We ran HSE06 ΔSCF on r²SCAN+rVV10 geometries on a Zr atom (bonded to 4 Cl, and to O of the surface) of intact adsorbed ZrCl4 on dried amorphous SiO2, with strained, exposed Si and 1.4 free OH per nm² (coverage 0.69 per nm²) (remark: not checked against measurements; one small patch, and a learned potential made the glass; the surface is metastable, as it has a lower form; at best metastable, as a reacted form is lower; less sure for a transition metal in a compound) and found that its Zr 3d5/2 core-level shift with respect to Zr bound to 4 Cl atoms in gaseous ZrCl₄ is -1.04 eV.